Computed values

| compound | case | theory | remark | result |
|---|---|---|---|---|
| gaseous PtBr2 | - | PBE0-D3(BJ) | spin-orbit coupling is treated only roughly | Pt-Br distance (centre to ligand) 2.276 Å; intrinsic atomic orbital charge on the central Pt 0.45 e; Bader charge on the central Pt 0.41 e |
| gaseous PtBr(CO)2⁻ | singlet, anion of: bromodicarbonylplatinum | ωB97X-D3(BJ) | - | Pt-Br distance 2.574 Å; Pt-C distance (center to ligand) 1.877 Å; Br-Pt-C angle 115 degrees; C-Pt-C angle 129 degrees |